First-principles data

GaRbS2 (C2/c) was studied in r2SCAN+rVV10, where its magnetization M equals 0.00 μB/atom.

GeIY (P-3m1) was studied in r2SCAN+rVV10, where its magnetization M equals 0.00 μB/atom.

Within DFT-r2SCAN, Hf4Ni4Ir3Pt5 (Cmmm) is found to have a magnetization M of 0.00 μB/atom.

Within r2SCAN+U, V3O4 (P-1) is found to have a magnetization M of 0.00 μB/atom.

half-Heusler CoSnTa was studied in DFT-PBE, where its magnetization M equals 0.00 μB/atom.

2H-MoTe2 (P63/mmc) was studied in r2SCAN+D4, where its magnetization M equals 0.00 μB/atom.

BaLa2NiO5 (P4/mbm) was studied in DFT-PBE, where its magnetization M equals 0.00 μB/atom.

Within r2SCAN+rVV10, C2Mo2N3Ta3 (Amm2) is found to have a magnetization M of 0.00 μB/atom.

Within r2SCAN+rVV10, Br2Ca2CuO2 (I4/mmm) is found to have a magnetization M of 0.00 μB/atom.

Within r2SCAN+rVV10, CoO2H (P212121) is found to have a magnetization M of 0.00 μB/atom.

V3RuP4 (Pmna) was studied in DFT-r2SCAN, where its magnetization M equals 0.00 μB/atom.

europium hydride bromide (P4/nmm) was studied in DFT-r2SCAN, where its magnetization M equals 2.33 μB/atom.

Within DFT-r2SCAN, As2Mn2OSr2 (P-4m2) is found to have a magnetization M of 0.00 μB/atom.

Li6Mn3O16Sn5 (P2/m) was studied in r2SCAN+U (remark: the magnetic order is undecided), where its magnetization M equals 0.17 μB/atom.

CdFeS2 (P-4m2) was studied in DFT-r2SCAN, where its magnetization M equals 0.00 μB/atom.

Within DFT-r2SCAN, K5Cu4O7(O2) (P1) (remark: the magnetic order is undecided) is found to have a magnetization M of 0.06 μB/atom.

Within DFT-PBEsol, BaH7KRu (P-42_1m) is found to have a magnetization M of 0.00 μB/atom.

ordered Cs0.6Li0.4F (Amm2) was studied in r2SCAN0, where its magnetization M equals 0.00 μB/atom.

lithium hexafluoroaurate (R-3) was studied in r2SCAN+rVV10, where its magnetization M equals 0.00 μB/atom.

Within DFT-r2SCAN, BaNb4O6 (P4/mmm) is found to have a magnetization M of 0.00 μB/atom.

BaLaFe3O7 (Cmm2) was studied in r2SCAN+U, where its magnetization M equals 0.00 μB/atom.

Within r2SCAN+rVV10, F2OTe (P2_1) is found to have a magnetization M of 0.00 μB/atom.

BiClF6K (Cm) was studied in DFT-r2SCAN, where its magnetization M equals 0.00 μB/atom.

Within r2SCANh, Li4Cu2Se3 (I4/mmm) is found to have a magnetization M of 0.00 μB/atom.